Calculated properties

When a (1 0 0)-oriented surface of Ca2ZrO4 (space group #55) (t_film = 5.7 Å) is calculated with HISS (remark: doubtful: it includes the strain energy of another functional's geometry), the surface energy is 1.58 J/m2. When a (1 0 0)-oriented surface of Zr3Al2 (space group #136) (t_film = 15.2 Å) is calculated with HSE06 hybrid DFT (remark: doubtful: it includes the strain energy of another functional's geometry), the surface energy is 2.04 J/m2. We ran r2SCAN meta-GGA on a (11-20)-oriented surface of Ba3Au (space group #166) (t_film = 13.8 Å) and found that its surface energy is 0.42 J/m2. We ran DFT (PBEsol) on a (1 1 1)-oriented surface of Ti3In (space group #221) (t_film = 9.5 Å) and found that its surface energy is 1.83 J/m2. When a (10-11)-oriented surface of ScFe6Ge6 (space group #191) (t_film = 3.8 Å) is calculated with LDA+SOC (remark: not the ground state; doubtful: it includes the strain energy of another functional's geometry), the surface energy is 1.77 J/m2. We ran PET-OMat-S (machine-learned potential) on a (1 0 1)-oriented surface of WCo3Al2 (space group #123) (t_film = 5.3 Å) and found that its surface energy is 2.69 J/m2. We ran MACE-MPA-0 (machine-learned potential) on a (1 1 0)-oriented surface of TaPt (space group #123) (t_film = 17.8 Å) and found that its surface energy is 2.43 J/m2. When a (0 1 0)-oriented surface of ZrMoGe (space group #62) (t_film = 3.5 Å) is calculated with HSE06 hybrid DFT (remark: doubtful: it includes the strain energy of another functional's geometry), the surface energy is 2.19 J/m2. We ran DFT-LDA on the (100) surface of CoPS (space group P21/c) (10.7 Å film) (remark: doubtful: it includes the strain energy of another functional's geometry) and found that its surface energy is 1.02 J/m2. We ran r2SCAN+SOC on a (1 0 0)-oriented surface of TiTa2W2Mo4 (space group #12) (t_film = 12.8 Å) (remark: doubtful: it includes the strain energy of another functional's geometry) and found that its surface energy is 3.32 J/m2. When a (0 1 0)-oriented surface of ordered InP0.8Sb0.2 (space group #44) (t_film = 10.6 Å) is calculated with DFT-LDA (remark: doubtful: it includes the strain energy of another functional's geometry), the surface energy is 0.77 J/m2. When a (1 1 0)-oriented surface of VMn5Ga4 (space group #123) (t_film = 6.0 Å) is calculated with r2SCAN meta-GGA (remark: doubtful: it includes the strain energy of another functional's geometry), the surface energy is 1.12 J/m2. When a (11-20)-oriented surface of BaRhAg2In4 (space group #166) (t_film = 11.5 Å) is calculated with BEEF-vdW (remark: doubtful: it includes the strain energy of another functional's geometry), the surface energy is 0.53 J/m2. When the (001) surface of Pd6CuAl2 (space group Fmmm) (6.1 Å film) is calculated with r2SCAN meta-GGA, the surface energy is 1.69 J/m2. We ran r2SCAN meta-GGA on a (10-11)-oriented surface of Y3Pd3Ag2 (space group #193) (t_film = 6.6 Å) and found that its surface energy is 1.30 J/m2. When a (1 1 0)-oriented surface of TiVWMn (space group #216) (t_film = 6.4 Å) is calculated with r2SCAN meta-GGA, the surface energy is 2.89 J/m2. When the (100) surface of MoIr4Cu3Al4 (space group C2) (8.1 Å film) is calculated with r2SCAN+SOC (remark: doubtful: it includes the strain energy of another functional's geometry), the surface energy is 2.25 J/m2. When the (10-10) surface of Mn3Rh2Pt (space group P-3m1) (11.1 Å film) is calculated with vdW-DF2 (remark: doubtful: it includes the strain energy of another functional's geometry), the surface energy is 1.74 J/m2. We ran PET-OMAD-S (machine-learned potential) on a (0 1 0)-oriented surface of Pt5AgZn6 (space group #65) (t_film = 12.0 Å) and found that its surface energy is 1.59 J/m2. We ran PET-MAD-S 1.6 (machine-learned potential) on a (1 0 1)-oriented surface of Ta3IrRh2 (space group #123) (t_film = 11.0 Å) and found that its surface energy is 2.81 J/m2. When a (0 0 1)-oriented surface of ZrIr (space group #63) (t_film = 8.6 Å) is calculated with r2SCAN meta-GGA, the surface energy is 2.17 J/m2. We ran HSE06 hybrid DFT on a (11-20)-oriented surface of Sc2C (space group #164) (t_film = 11.5 Å) (remark: doubtful: it includes the strain energy of another functional's geometry) and found that its surface energy is 1.71 J/m2. When the (001) surface of RhPt (space group P4/nmm) (7.7 Å film) is calculated with DFT (PBEsol), the surface energy is 2.00 J/m2. When a (0 1 0)-oriented surface of Zr8N2O (space group #12) (t_film = 11.5 Å) is calculated with DFT-LDA (remark: doubtful: it includes the strain energy of another functional's geometry), the surface energy is 2.44 J/m2.